First-principles data

When Y4GeO8 (space group Pnma) is calculated with DFT (r2SCAN), the energy of formation is -3.4 eV per atom.
We ran DFT (r2SCAN) on tetragonal Au3 Bi1 In4 Sr2 (space group #115) and found that its energy of formation is -0.5 eV per atom.
We ran DFT (r2SCAN) on Pd4Pt5Cu2 (space group C2/m) and found that its energy of formation is -0.1 eV per atom.
We ran r2SCAN+rVV10 on monoclinic As1 Ba1 Rb1 Se4 (space group #11) and found that its energy of formation is -1.1 eV per atom.
We ran DFT (r2SCAN) on orthorhombic Au2 In9 Sr3 (space group #71) and found that its energy of formation is -0.5 eV per atom.
We ran r2SCAN+U on tetragonal Cr1 Ge1 O6 V1 (space group #102) and found that its energy of formation is -2.2 eV per atom.
When tetragonal Co1 Fe1 V6 (space group #139) is calculated with DFT (r2SCAN), the energy of formation is -0.1 eV per atom.
We ran DFT (r2SCAN) on monoclinic Ag5 La4 Ni2 (space group #10) and found that its energy of formation is -0.3 eV per atom.
We ran DFT (r2SCAN) on orthorhombic Ir6 Ni5 V1 (space group #71) and found that its energy of formation is -0.1 eV per atom.
When Sc5Zr4 (space group I4/mmm) is calculated with DFT (r2SCAN), the energy of formation is 0.1 eV per atom.
We ran DFT (r2SCAN) on DyCuPb (space group P63mc) and found that its energy of formation is -0.5 eV per atom.
We ran DFT (r2SCAN) on orthorhombic Be1 K1 S3 Sc1 (space group #63) and found that its energy of formation is -1.8 eV per atom.
We ran r2SCAN+rVV10 on TlSrTaS4 (space group P21/m) and found that its energy of formation is -1.4 eV per atom.
When tetragonal Al8 Au4 Ga1 Sr1 (space group #99) is calculated with DFT (r2SCAN), the energy of formation is -0.5 eV per atom.
We ran DFT (r2SCAN) on triclinic Mo3 Pt2 Rh2 (space group #2) and found that its energy of formation is -0.2 eV per atom.
When tetragonal Au1 Mn1 Pd2 (space group #123) is calculated with DFT (r2SCAN), the energy of formation is -0.4 eV per atom.